First-principles data

According to r2SCAN+U, the neutral Va_{V} defect in VSiF6 (R-3) (V-rich) has an energy of formation of 4.14 eV.
At the DFT-r2SCAN level, the neutral v_{Rh} defect in Y3ScRh8 (R3m) (9b site (0.17, 0.83, 0.4), under Rh-rich conditions) shows an energy of formation of 2.35 eV.
At the r2SCAN+rVV10 level, the neutral v_{Te} defect in LaAsTe (Pnma) (Te-rich) shows an energy of formation of 3.25 eV.
At the DFT-r2SCAN level, the neutral v_{Mg} defect in chalcopyrite MgSiAs2 (I-42d) (Mg-rich) shows an energy of formation of 3.64 eV.
At the DFT-r2SCAN level, a neutral Mo vacancy in Bi2MoO6 (Pca21) (Mo-rich) shows an energy of formation of 11.20 eV.
At the DFT-r2SCAN level, the neutral v_{Se} defect in Dy(SeO3)Cl (Pnma) (Se-rich) shows an energy of formation of 5.74 eV.
According to DFT-r2SCAN, the neutral v_{Sr} defect in monoclinic Sr2SiO4 (Wyckoff position 4e at (0.31, 0.16, 0.08), Sr-rich limit) has an energy of formation of 9.15 eV.
According to DFT-r2SCAN, the neutral v_{Zn} defect in Nb2Rh4Zn3 (C2/m) (under Zn-rich conditions, 4i site with fractional coordinates 0.34, 0, 0.44) has an energy of formation of 1.83 eV.